Calculations on a Hg atom occupying a Cd lattice site (Hg_Cd) (next to 4 Te) in Mg₂Cd₂SeTe₃ (R3m) (1 in 8) with r2SCAN+rVV10 (remark: doubtful: it includes the strain energy of another functional's geometry) yield a substitution energy of 0.8 eV.
Calculations on a Zn atom occupying a Li lattice site (Zn_Li) in LiPbBr₃ (P2₁/m) (1 in 6) with HSE06 (remark: doubtful: it includes the strain energy of another functional's geometry) yield a substitution energy of 3.4 eV.
Calculations on a Mg atom occupying a Zn lattice site (Mg_Zn) in Sr₂ZnIn₂ (C2/m) (1 in 6) with HSE06 (remark: doubtful: it includes the strain energy of another functional's geometry) yield a substitution energy of 0.2 eV.
Calculations on Lu substituting for Sc in rock-salt ScSe (Fm-3m) (1 in 16) with r2SCAN yield a substitution energy of 0.1 eV.
Calculations on a Pb atom occupying a Ti lattice site (Pb_Ti) (8-fold site) in Ti₅Sn₃ (P6₃/mcm) (1 in 20) with r2SCAN+rVV10+SOC yield a substitution energy of 3.3 eV.
Calculations on Ga substituting for Zn in Cu2ZnSnO4 (C2/m) (1 in 4) with r2SCAN yield a substitution energy of 0.2 eV.
With HSE06, we obtain for Sb substituting for V (4-fold site) in Sc2VO5 (I-4) (1 in 5) (remark: doubtful: it includes the strain energy of another functional's geometry) a substitution energy of 4.6 eV.
Calculations on a Pt atom occupying a Mo lattice site (Pt_Mo) (site 2 of 2) in MoN (P6₃/mmc) (1 in 16) with HSE06 (remark: doubtful) yield a substitution energy of 4.8 eV.
Calculations on Au substituting for Co in ScCoAl5 (P4/mmm) (1 in 4) with TM yield a substitution energy of 1.0 eV.
With PET-MAD-S 1.6 (machine-learned potential), we obtain for a Ge atom occupying an In lattice site (Ge_In) (site 4 of 4) in In₄Au₃SnBi (P3m1) (1 in 16) a substitution energy of 0.8 eV.
Calculations on V substituting for Ti in TiSiC2 (Pmc21) (1 in 8) with HSE06 (remark: doubtful: it includes the strain energy of another functional's geometry) yield a substitution energy of 1.4 eV.
With HSE06, we obtain for a Li atom occupying a Hg lattice site (Li_Hg) in CdHgTe₂ (P3₁21) (1 in 9) (remark: doubtful: it includes the strain energy of another functional's geometry) a substitution energy of -0.3 eV.
With r2SCAN+rVV10, we obtain for Rh substituting for Lu in Lu2Si2O7 (C2/m) (1 in 6) a substitution energy of 9.0 eV.
Calculations on a Co atom occupying an Ir lattice site (Co_Ir) in Ti₂IrSi₂ (P4/mbm) (1 in 8) with HSE06 yield a substitution energy of 1.7 eV.
Calculations on Al substituting for Pt (site 3 of 3) in La4Pt3Cu (Pmm2) (1 in 12) with HSE06 (remark: doubtful: it includes the strain energy of another functional's geometry) yield a substitution energy of 1.9 eV.
With LDA, we obtain for a P atom occupying an O lattice site (P_O) (site 2 of 2) in GeO₂ (I4̄) (1 in 24) (remark: doubtful: it includes the strain energy of another functional's geometry) a substitution energy of 4.4 eV.
With LDA, we obtain for N substituting for O (3-fold site) in CaH2PbO2Br2 (Cm) (1 in 8) (remark: doubtful: it includes the strain energy of another functional's geometry) a substitution energy of 4.9 eV.
With r2SCAN+rVV10, we obtain for a Sb atom occupying a Bi lattice site (Sb_Bi) (site 2 of 2) in Ag₂Bi₂O₂SSe (P4mm) (1 in 8) (remark: doubtful: it includes the strain energy of another functional's geometry) a substitution energy of 0.4 eV.
Calculations on a Ru atom occupying a Mg lattice site (Ru_Mg) in pyrite-type MgO₂ (1 in 8) with r2SCAN yield a substitution energy of 4.3 eV.
Calculations on a Ba atom occupying a Sc lattice site (Ba_Sc) (8-fold site) in Sc₅Si₃ (P6₃/mcm) (1 in 20) with r2SCAN+SOC yield a substitution energy of 3.4 eV.
With LDA, we obtain for Se substituting for Te in rock-salt GaTe (Fm-3m) (1 in 16) (remark: doubtful: it includes the strain energy of another functional's geometry) a substitution energy of -0.3 eV.
Calculations on an Y atom occupying a Ba lattice site (Y_Ba) in BaSi₂ (P4₃32) (1 in 8) with LDA (remark: doubtful: it includes the strain energy of another functional's geometry) yield a substitution energy of 0.4 eV.
Calculations on an Ag atom occupying a Cd lattice site (Ag_Cd) (site 2 of 3) in CdZnTe₂ (C2) (1 in 9) with BLYP (remark: doubtful: it includes the strain energy of another functional's geometry) yield a substitution energy of 1.2 eV.
With r2SCAN-L, we obtain for a S atom occupying an O lattice site (S_O) (site 4 of 4) in K₂ZnSi₂O₆ (C222₁) (1 in 24) (remark: doubtful: it includes the strain energy of another functional's geometry) a substitution energy of 2.6 eV.